Q: What does DFT-r2SCAN give for Ba3InGaSn2 (Imm2)?
A: The a-axis length is 4.682 Å, the b is 5.244 Å, the c is 20.94 Å, the ρ is 5.385 g cm⁻³, the mean nearest-neighbor separation is 3.119 Å and the average nearest-neighbor distance around Ba (CN = 7) is 3.682 Å.

Q: What does SCAN+rVV10 give for a neutral Zr interstitial in Zr6IrSb2 (P31m) (27-atom cell)?
A: The near-Fermi-level density of states (DOS, window half-width ≈ 0.4 eV) is 0.705 states/eV per atom.

Task: estimate the HSEsol result for a sheet of YBiO$_2$I$_2$ (P4mm) (1 layer).
Answer: computed band gap 2.62 eV

Task: estimate the HSEsol result for the (11-20) surface of K3Na3Bi2 (P3m1) (8.4 Å film).
Answer: computed minimum vertical band gap 0.300 eV

Task: estimate the DFT-r2SCAN result for Tl$_2$Cu$_2$GeTe$_4$ (Fmm2).
Answer: formation energy from the elements -0.19 eV/atom

Q: What does DFT-r2SCAN give for Sb$_{\mathrm{Bi}}$ in rhombohedral perovskite BiAlO$_3$ (12.5% Sb)?
A: The computed largest gap near E$_F$ is 3.240 eV and the computed gap between the highest occupied and lowest unoccupied levels is 3.240 eV.

Task: estimate the SG4 result for HfNiZn$_{11}$ (P$\bar{1}$).
Answer: near-Fermi-level density of states (DOS, window half-width ≈ 0.4 eV) 0.321 states/eV per atom

Task: estimate the DFT-r2SCAN result for the (010) surface plane of ScTiN (Pnma) (9.4 Å film).
Answer: work function φ 3.02 eV

Task: estimate the DFT-r2SCAN result for P$_{\mathrm{Pb}}$ in rocksalt lead monoselenide (1 in 16).
Answer: ΔE$_{sub}$ 2.73 eV

Task: estimate the DFT-PBEsol result for Ra2ZnBi2 (Ibam) (remark: doubtful: the gap is so narrow that the bands may be inverted).
Answer: conduction-band effective mass 0.03 mₑ

Q: What does r²SCAN+rVV10+SOC give for Pb$_{\mathrm{Sb}}$ in Pt$_4$Pd$_3$Sb (C2/m) (1 in 4) (remark: doubtful: the k-mesh, or the interpolation on it, may be too coarse)?
A: The near-Fermi-level density of states (DOS, window half-width ≈ 0.4 eV) is 0.908 states/eV per atom.

Q: What does DFT-PBEsol give for AgPdAl$_3$ (P3m1)?
A: The average volume per atom is 16.5 Å^3/atom.

Task: estimate the DFT-r2SCAN result for Ag substituting for Cu (site 2 of 3) in TiCu3Zn4 (P4/mmm) (1 in 12).
Answer: ΔE$_{sub}$ 0.31 eV

Q: What does DFT-r2SCAN give for Cl$_{\mathrm{I}}$ in CsGeBrI$_2$ (P1) (1 in 14)?
A: The a-axis length is 5.763 Å, the b is 6.034 Å, the c is 5.998 Å, the average distance from the dopant site to its 2 nearest neighbors is 2.830 Å and the per-atom volume change ΔV/V$_0$ is -0.830 %.

Q: What does EAM (force field) give for CoPtCu$_2$ (I$\bar{4}$m2)?
A: The min. optical phonon freq. at Γ (imag. as negative) is 144.6 1/cm.

Q: What does BEEF-vdW give for the (010) surface plane of NbCuSn (Pnma) (7.8 Å film)?
A: The computed band gap is 0.00 eV.

Task: estimate the PET-MAD-S 1.6 (machine-learned potential) result for the (001) surface of W4AlSe8 (F-43m) (5.1 Å film).
Answer: E$_{surf}$ 0.44 J/m²

Task: estimate the PET-MAD-S 1.6 (machine-learned potential) result for ordered HgSe$_{0.4}$Te$_{0.6}$ (I$\bar{4}$m2).
Answer: bulk elastic modulus 41 GPa

Task: estimate the DFT-PBEsol result for the (001) surface plane of TiCo (Cmcm) (4.0 Å film).
Answer: near-Fermi-level density of states (DOS, window half-width ≈ 0.2 eV) 1.044 states/eV per atom

Task: estimate the DFT-HSE06 result for the (110) surface of Hf5RuRh4 (P4/mmm) (4.6 Å film) (remark: doubtful: it includes the strain energy of another functional's geometry).
Answer: E$_{surf}$ 1.66 J/m²

Q: What does vdW-DF3-opt1 give for Br substituting for Se in Hg3ZnS2Se2 (Pmm2) (1 in 8) (remark: doubtful)?
A: The ΔE$_{sub}$ is -0.30 eV.

Task: estimate the DFT-PBEsol result for a (0001) film of elemental iron (Fe) (about 8 Å thick, with Ag for the outermost Fe) (remark: doubtful).
Answer: net magnetic moment μ 0.28 μB/atom

Task: estimate the DFT-r2SCAN result for Mg$_{\mathrm{Ti}}$ in La$_3$TiSb$_5$ (P6$_3$/mcm) (1 in 4).
Answer: near-Fermi-level density of states (DOS, window half-width ≈ 0.4 eV) 0.347 states/eV per atom

Q: What does DFT-r2SCAN give for Sr$_{\mathrm{i}}^{0}$ in strontium metatantalate (SrTa$_2$O$_6$) (P4/mmm) (36-atom cell)?
A: The maximum change in position of a host atom is 0.112 Å.